{"formula": "Au1 Ca1 Sb1 Sr1", "sg": "F4̄3m, No. 216", "xc": "LDA (VWN)", "hole mass (harmonic mean over directions) [m_e]": 0.122}
{"formula": "Cs3Au2I", "sg": "Immm", "case": "-2% uniaxial strain along [001]", "xc": "r²SCAN", "volume [Å³ per atom]": 51.7}
{"formula": "rhombohedral Ni₃C", "case": "(101̄0) plane strained biaxially by -1%", "xc": "HSEsol", "density of states within about 0.2 eV of the Fermi level [states/eV per atom]": 0.349, "energy relative to the unstrained cell [meV/atom]": 1.324, "mean in-plane stress, positive in tension [GPa]": -2.556}
{"formula": "Al2 As1 In2 N3", "sg": "Pm, No. 6", "case": "-3% biaxial strain parallel to (001), zero out-of-plane strain", "xc": "PET-MAD-S 1.6 (machine-learned potential)", "lowest optical phonon at the zone centre (negative if imaginary) [cm⁻¹]": 61.83}
{"formula": "Hg1 S4 Se1 Zn4", "sg": "R3m, No. 160", "xc": "GGA-PBEsol", "computed smallest direct gap [eV]": 0.193}
{"formula": "Mg4 S4 Te1 Zn1", "sg": "I4̄, No. 82", "xc": "HSE", "remark": "without LO-TO splitting", "highest zone-center phonon [cm⁻¹]": 340}
{"formula": "KCaBiI6", "sg": "P312", "xc": "GGA-PBEsol", "lowest optical phonon at the zone centre (negative if imaginary) [cm⁻¹]": 13.16, "mean electronic relative permittivity": 4.250, "long-wavelength refractive index (mean over directions)": 2.061, "birefringence (extraordinary less ordinary index)": -0.130}
{"formula": "As1 Ba4 Br1 Cl4", "sg": "Cm, No. 8", "xc": "HSE", "highest zone-centre vibration of the computed cell [cm⁻¹]": 179.7, "energy of mixing from Ba4AsBr5 and Ba4AsCl5 in the Immm structure [meV/atom]": 2.992}
{"formula": "In1 Sb1 Te3", "sg": "R3m, No. 160", "case": "strained +1.5% in shear between [11̄00] and [0001]", "xc": "HSE06+D3(BJ)", "computed smallest direct gap [eV]": 0.880}
{"formula": "O1 Se2", "sg": "C2, No. 5", "xc": "optPBE-vdW", "remark": "doubtful: it relaxed to a cell whose proportions differ from the given one's by over 8%", "volume [Å³ per atom]": 20.9}
{"formula": "Cu1 In1 Mg2 S4", "sg": "I4̄2m, No. 121", "xc": "GGA-PBEsol", "remark": "doubtful", "mean electronic relative permittivity": 6.271, "long-wavelength refractive index (mean over directions)": 2.504}
{"formula": "La7 Se12 Y1", "sg": "C2, No. 5", "xc": "GGA-PBEsol", "volume [Å³ per atom]": 33.2}
{"formula": "Li2HfCl6", "sg": "R-3", "xc": "PET-OMat-S+D3(BJ) (machine-learned potential)", "lowest optical phonon at the zone centre (negative if imaginary) [cm⁻¹]": 87.64}
{"formula": "Ca4 Cl1 I1 N2", "sg": "R3̄m, No. 166", "xc": "PET-OMat-S (machine-learned potential)", "formation energy [eV per atom]": -1.45}
{"formula": "Mo3 O12 W1", "sg": "Cm, No. 8", "case": "(001) plane strained biaxially by -2.4%", "xc": "GGA-PBEsol", "volume [Å³ per atom]": 13.8}
{"formula": "Cd1 Hg2 S5 Zn2", "sg": "R3m, No. 160", "xc": "GGA-PBEsol", "hole mass (harmonic mean over directions) [m_e]": 0.186, "shear modulus (Hill average) [GPa]": 20.77, "Young's modulus (Hill average) [GPa]": 56.34, "elastic constant C11 [GPa]": 89.11, "elastic constant C12 [GPa]": 50.62}
{"formula": "Si2 Ti1 Zr1", "sg": "Pmn2₁, No. 31", "xc": "SevenNet-l3i5 (machine-learned potential)", "remark": "without LO-TO splitting", "highest zone-center phonon [cm⁻¹]": 412}
{"formula": "Cd2 Pb2 S1 Se3", "sg": "P3m1, No. 156", "xc": "GGA-PBEsol", "hole mass (harmonic mean over directions) [m_e]": 0.647}
{"formula": "Cl6 Fr2 Mn1", "sg": "Fm3̄m, No. 225", "xc": "MGGAC", "magnetic moment [μB per atom]": 0.33}
{"formula": "Cu2 S2 Se2 Sn1 Zn1", "sg": "Cmm2, No. 35", "xc": "r²SCAN", "mean distance from Se to its 4 nearest neighbours [Å]": 2.467}
{"formula": "BaMgO2", "sg": "Pnma", "xc": "PET-OMat-S (machine-learned potential)", "lowest optical phonon at the zone centre (negative if imaginary) [cm⁻¹]": 16.81, "mean lattice thermal conductivity at 300 K [W/(m K)]": 3.655, "mean lattice thermal conductivity at 300 K with a single isotope of each element [W/(m K)]": 3.694}
{"formula": "Al1 In3 N1 Sb3", "sg": "Amm2, No. 38", "xc": "GGA-PBEsol", "bulk modulus [GPa]": 53}
{"formula": "Cd2 Co1 Ni1", "sg": "P4/mmm, No. 123", "xc": "HSE", "volume [Å³ per atom]": 14.7}
{"formula": "Ca1 Ga3 Ge1", "sg": "Cm, No. 8", "xc": "PET-OMat-S (machine-learned potential)", "shear modulus (Hill average) [GPa]": 20.52, "Young's modulus (Hill average) [GPa]": 53.75, "Poisson's ratio (Hill average)": 0.310, "longitudinal speed of sound in a polycrystal [km/s]": 3.869, "transverse speed of sound in a polycrystal [km/s]": 2.031, "elastic Debye temperature [K]": 243.2}
{"formula": "Mg1 O2 V1", "sg": "C2/m, No. 12", "case": "uniaxial strain ∥ [100]: +1%", "xc": "PBEsol+U", "magnetic moment [μB per atom]": 0.00}
{"formula": "Ag1 Cu1 Sn1 Y2", "sg": "Amm2, No. 38", "case": "P = 6 GPa", "xc": "r²SCAN+SOC", "volume [Å³ per atom]": 21.0}
{"formula": "Al1 B1 N2", "sg": "R3m, No. 160", "xc": "GGA-PBEsol", "volume [Å³ per atom]": 8.2}
{"formula": "Al1 Co5 Ta2", "sg": "C222, No. 21", "case": "uniaxial strain ∥ [100]: -1.2%", "xc": "r²SCAN", "density of states within about 0.2 eV of the Fermi level [states/eV per atom]": 0.581, "spin polarisation near the Fermi level [%]": -42.21, "largest spin moment on one atom [μB]": 1.499, "energy relative to the unstrained cell [meV/atom]": 1.464, "uniaxial stress, positive in tension [GPa]": -3.265}
{"formula": "Al4 N1 P3", "sg": "R3m, No. 160", "xc": "r²SCAN", "computed smallest direct gap [eV]": 0.873}
{"formula": "Ga1 Nb1", "sg": "Cmcm, No. 63", "case": "(010) plane strained biaxially by -0.5%", "xc": "GGA-PBEsol", "remark": "without LO-TO splitting", "highest zone-center phonon [cm⁻¹]": 309}
{"formula": "Ti2TaNbCu8", "sg": "C2/m", "case": "+2% biaxial strain in the (010) plane, other dimensions held", "xc": "GGA-PBEsol", "lowest optical phonon at the zone centre (negative if imaginary) [cm⁻¹]": 80.30}
{"formula": "WO3", "sg": "P4/nmm", "case": "+4.5% shear strain between [001] and [110]", "xc": "PET-OMat-S (machine-learned potential)", "energy relative to the unstrained cell [meV/atom]": 6.632, "shear stress [GPa]": 3.129}